Simulation summary

PBE+rVV10L predicts that Ba<sub>2</sub>ZrPbO<sub>6</sub> [Fm-3m, #225] (-3% biaxial strain in the (001) plane, other dimensions held) (remark: doubtful) has a hole mass (harmonic mean over directions) of 1.182 m_e.
DFT-LDA gives CdI2-type magnesium iodide (+1.2% biaxial strain in the (0001) plane) a hole mass (harmonic mean over directions) of 0.574 m_e.
DFT-LDA predicts that Tl<sub>2</sub>CdSnTe<sub>4</sub> [I-42m, #121] (-0.75% uniaxial strain along [110]) (remark: doubtful: the gap is so narrow that the bands may be inverted) has a hole mass (harmonic mean over directions) of 0.429 m_e.
GGA-PBE gives InAlN<sub>2</sub> [Pmn2<sub>1</sub>, #31] (-1.5% biaxial strain in the (001) plane) a hole mass (harmonic mean over directions) of 0.423 m_e, an energy relative to the unstrained cell of 6.353 meV/atom and a mean in-plane stress, positive in tension of -5.223 GPa.
PBE+D3(BJ) predicts that 1T-HfS2 [P-3m1] (-1% uniaxial strain along [1-100]) has a hole mass (harmonic mean over directions) of 0.643 m_e, an energy relative to the unstrained cell of 0.939 meV/atom and a uniaxial stress, positive in tension of -1.391 GPa.
RPBE predicts that PbZnSeTe [P3m1] has a hole mass (harmonic mean over directions) of 0.494 m_e.
GGA-PBE gives SnSi<sub>4</sub>C<sub>5</sub> [R3m, #160] a hole mass (harmonic mean over directions) of 0.620 m_e.
rev-vdW-DF2 gives GeO (germanium(II) oxide) [Pnma, #62] a hole mass (harmonic mean over directions) of 0.517 m_e.